{"compound": "BaReAsO₇", "space_group": "P2₁", "method": "r²SCAN", "bulk modulus K [GPa]": 30}